formula & symmetry & method & result \\
\hline
Ag2CuAsO4 & #1 & an independent-particle absorption spectrum (r2SCAN, shifted to HSE06's gap) & computed absorption onset relative to the band gap 0.61 eV; refractive-index anisotropy at 589 nm 0.387; index of refraction n for 589 nm light 2.45 \\
cadmium metastannate & #62 & AMSET without the carriers' screening of phonons (r2SCAN's bands fitted to HSE06's, with spin-orbit coupling) & POP share of the total electron scattering rate at 900 K (pure crystal) 99 %; AMSET n-type PF_best/PF_worst at 900 K and the optimal doping for the best axis 1.0; AMSET power factor at 900 K and optimal electron doping along the most favourable axis 2.3 μW/(cm K²); n-type electrical conductivity from AMSET at a carrier density of 10¹⁹ cm⁻³ and T = 900 K 30 S/cm; electron mobility at n = 10¹⁹ cm⁻³ and 900 K (AMSET) 19 cm2/V·s \\